TaMoTe₃Se, nanosheet / PBEsol+SOC (remark: doubtful: it includes the strain energy of another functional's geometry) / ΔE_mix vs. isostructural 2D TaMoTe₄ and 2D TaMoSe₄ 16.91 meV atom⁻¹